crystal; symmetry; case; theory; remark; result
GeSb₂S₄; R3̄m; -0.5% biaxial strain in the (0001) plane; r2SCAN+rVV10; -; (0001) out-of-plane strain 0.418 %
Ge₂Si₃; R3̄m; -; r2SCAN+SOC; -; computed min. direct gap 1.299 eV
Hf₃Zr; Pmm2; -2.4% biaxial strain in the (010) plane; GGA-PBEsol; -; "maximum first-shell bond length around hafnium 3.127 Å; (010) out-of-plane strain 1.893 %"
Li₂MgBi; P4/mmm; -; GGA-PBEsol; -; computed energy gap 0.0 eV
NaScHf2O6; Pmm2; at 4.5 GPa; PET-MAD-S 1.6 (machine-learned potential); -; mean atomic volume 13 Å³ per atom
Ni₅Cu₃In₄; P3m1; -; GGA-PBEsol; -; mean atomic volume 14 Å³ per atom
In2Te5; I4/m; -; PET-OMAD-S (machine-learned potential); -; "arithmetic mean of the Voigt and Reuss shear moduli 15.94 GPa; Hill Young's modulus EH 38.68 GPa; second-order elastic constant C11 42.95 GPa; second-order elastic constant C12 8.10 GPa; second-order elastic constant C13 12.38 GPa; second-order elastic constant C33 52.98 GPa"
HgCd3S2Se2; P3m1; -; GGA-PBEsol; doubtful: the gap is so narrow that the bands may be crossed or inverted; computed min. direct gap 0.143 eV
In₄Ga₃P₆As; Cm; +1.12% shear strain between [010] and [100]; PET-OMat-S (machine-learned potential); -; "E_strained − E_unstrained 0.430 meV/atom; shear component of the stress tensor 0.509 GPa"
LiTl2InF6; Fm-3m; +1% uniaxial strain along [001]; GGA-PBE; without LO-TO splitting; highest optical phonon frequency at Γ 451 1/cm
Li₂MnSiO₄; Fmm2; -1% biaxial strain in the (100) plane; GGA-PBEsol; -; "lattice constant a 6.286 Å; b 6.186 Å; c-axis lattice parameter 8.415 Å; mass density 3.266 g cm⁻³; mean distance to the closest neighbouring atom 1.769 Å; distance from oxygen to the closest atom in its first coordination shell 1.649 Å"
BaMnSb₂; I4/mmm; at 3 GPa; PBE+U; -; total magnetic moment per atom 0.0 μB per atom
CdPbAsCl; P3m1; at 1.5 GPa; rev-vdW-DF2; -; computed energy gap 0.0 eV
SnGeSi₂O₈; P3; +2.4% biaxial strain in the (0001) plane; GGA-PBE; -; "reciprocal of the direction-averaged inverse hole effective mass 2.607 m0; E_strained − E_unstrained 3.178 meV/atom; average in-plane normal stress (+ tensile, − compressive) 1.366 GPa"
MgSiNSb; P3m1; -; HSE; -; computed min. direct gap 0.836 eV
LaTaO₄; P2/c; -; GGA-PBEsol; -; "arithmetic mean of the Voigt and Reuss shear moduli 62.73 GPa; Hill Young's modulus EH 164.8 GPa; Poisson's ratio (Hill) 0.314; vL (polycrystal) 5.427 km s⁻¹; transverse sound velocity vt of the polycrystalline aggregate 2.829 km s⁻¹"
Sn₄GeS₅Se₅; P3m1; -; PET-OMat-S+D3(BJ) (machine-learned potential); -; mean atomic volume 23 Å³ per atom
Mg₂ZnO₃; P3̄m1; -1% biaxial strain in the (0001) plane; GGA-PBEsol; -; "softest optical mode frequency at q = 0 (negative if unstable) 105.7 1/cm; mean high-frequency relative permittivity 3.515; orientationally averaged refractive index in the long-wavelength limit 1.875; linear birefringence (e-ray index minus o-ray index) 0.008"
Ca₃SbPO₈; R3m; on the lattice of Ca3AsPO8; HSE06@PBE; -; computed min. direct gap 5.311 eV
C15 HfCo₂; -; -; r²SCAN; -; maximum site-projected spin moment 1.294 Bohr magnetons
Zr₄S₂SeTe₅; Pm; on the lattice of Mo4S2SeTe5; rev-vdW-DF2; -; "mean distance to the closest neighbouring atom 2.670 Å; average distance from the Zr site to its 6 nearest neighbors 2.770 Å"
PtRuGeSi; Pm; -; AM05; -; computed energy gap 0.0 eV
Ba2STe; R-3m; +1.5% biaxial strain in the (0001) plane; HSE06@PBE; -; computed energy gap 2.4 eV
LaScNb₂O₈; C2; -; DFT-LDA; -; formation energy per atom -3.4 eV atom⁻¹
In₄GaN₃As₂; R3m; -; MACE-MPA-0 (machine-learned potential); -; mean atomic volume 20 Å³ per atom
WMo; Cmmm; -2.4% biaxial strain in the (001) plane; GGA-PBE; -; softest optical mode frequency at q = 0 (negative if unstable) 139.1 1/cm
bcc Au; -; -; rVV10; -; "density of states within about 0.2 eV of the Fermi energy 0.302 states/eV per atom; average Fermi velocity 13.47 10⁵ m/s"
LaPdGa₂; Cmmm; -; GGA-PBE; -; formation energy per atom -0.8 eV atom⁻¹
PdAu₆AgIn₂; P3m1; at 4 GPa; vdW-DF2; -; computed energy gap 0.0 eV
In2ClBr; P4/mmm; -; r²SCAN; -; computed min. direct gap 1.437 eV
TiBNP; P6̄m2; -; rev-vdW-DF2; -; formation energy per atom -0.6 eV atom⁻¹
Na₂GeO₃; Cmc2₁; +3% biaxial strain in the (001) plane, other dimensions held; r²SCAN; -; "E_strained − E_unstrained 11.00 meV/atom; average in-plane normal stress (+ tensile, − compressive) 4.045 GPa"